First-principles data

Compound	Space group	Functional	11 component of the elastic stiffness tensor in Voigt notation [GPa]	12 component of the elastic stiffness tensor in Voigt notation [GPa]	13 component of the elastic stiffness tensor in Voigt notation [GPa]	33 component of the elastic stiffness tensor in Voigt notation [GPa]	44 component of the elastic stiffness tensor in Voigt notation [GPa]	66 component of the elastic stiffness tensor in Voigt notation [GPa]
tetragonal SrRuSn₄	No. 140	r2SCAN	123	37.1	27.0	65.7	25.7	46.4